Calculated properties

We ran MACE-MPA-0 (machine-learned potential) on Si5C3 in #160 (uniaxial strain ε = +2% along [0001]) (remark: without LO-TO splitting) and found that its ω_max(Γ) is 659 cm-1.
We ran OFR2 on ScAgZnAl in #216 (biaxially strained by +3% in the (001) plane) (remark: doubtful: the average over energy may be far from the value at the Fermi level itself, and can even change the other way) and found that its electronic density of states near the Fermi level (within about 0.2 eV) is 0.319 states/eV per atom.